We ran r²SCAN on the B2BaF8(11-1) surface (space group C2/m) (terminated by 2 F, with F beneath, from the bulk band edges) and found that its E_vac − E_CBM is 0.54 eV.
When the BiKO2(001) surface (space group C2/c) (O-terminated, with KBi beneath, from the bulk band edges) is calculated with r²SCAN, the E_vac − E_CBM is 2.30 eV.
When the CrCs2F10H4(011) surface (space group P2_1/c) (terminated by HF (out of HF2), with F (out of HF2) and CsH2F beneath, from the bulk band edges) is calculated with r2SCAN+U, the E_vac − E_CBM is 6.58 eV.
We ran HSE06 on the CuC5N2H5I(121) surface (space group P-1) (H-terminated, with I beneath, from the bulk band edges) and found that its E_vac − E_CBM is 4.13 eV.
When the AgAlSeTe(011) surface (space group I2_12_12_1) (Ag-terminated, with Te beneath, from the bulk band edges) is calculated with HSE06, the E_vac − E_CBM is 3.79 eV.
When the O4SiTi(110) surface (space group F-43m) (O-terminated, with TiSiO2 beneath, from the bulk band edges) is calculated with HSE06, the E_vac − E_CBM is 4.29 eV.
When the BNOSr(10-2) surface (space group P2_1/c) (O-terminated, with B beneath, from the bulk band edges) is calculated with r²SCAN, the E_vac − E_CBM is 0.88 eV.
When the (010) surface of BaNi2S4 (space group P21/m) (ending in half a plane of NiS2 over BaNiS2, from the bulk band edges) is calculated with HSE06, the E_vac − E_CBM is 4.02 eV.
We ran HSE06 on the (001) surface of Y3MoO7 (space group C2221) (ending in 2 O over YMo, from the bulk band edges) and found that its E_vac − E_CBM is 3.69 eV.
We ran HSE06 on the Cd2O14P4Si(100) surface (space group C2/c) (Cd-terminated, with O beneath, from the bulk band edges) and found that its E_vac − E_CBM is 2.12 eV.
We ran r²SCAN on the C6CoK2N6Na(001) surface (space group P2_1/c) (N-terminated, with K and C beneath, from the bulk band edges) and found that its E_vac − E_CBM is 2.22 eV.
When the GaNi2SbTi2(101) surface (space group I-42d) (TiSb-terminated, with Ni and TiGa beneath, from the bulk band edges) is calculated with r²SCAN, the E_vac − E_CBM is 3.96 eV.